Computed values

| Formula | Case | Method | Remark | ΔH_298 with respect to the isolated reactants [kJ/mol] |
|---|---|---|---|---|
| pre-reaction complex of the gas-phase reaction Si(OCH3)3(CH2CH2CH3) + SiH(OSiH3)3 → Si(OCH3)2(CH2CH2CH3)(Si(OSiH3)3) + CH3OH | singlet; second reactant: a molecular model of a hydride; surface modeled: silica | ωB97M-V//ωB97X-D3(BJ) | not checked against measurements | -37.0 |
| entrance-channel complex of the gas-phase RhCl(PF3) + H2 → RhH2Cl(PF3) oxidative addition | triplet state | PBE0-D3(BJ)//ωB97X-D3(BJ) | not checked against measurements | -16.8 |
| reactant complex (RC) for the insertion reaction PtCl2(CO)2 + SiCl2 → Pt(SiCl3)Cl(CO)2 in the gas phase | calculated as a singlet | r2SCAN-D4//ωB97X-D3(BJ) | not checked against measurements | -32.8 |
| reactant complex of the gas-phase reaction Ru(C6H6) + Si(OH)3(Si(OH)3) → Ru(Si(OH)3)2(C6H6) | triplet; second reactant: a molecular model of an oxygen vacancy, which is an Si-Si bond; surface modeled: silica | ωB97M-V//ωB97X-D3(BJ) (ωB97X-V for some structures) | not checked against measurements | -77.4 |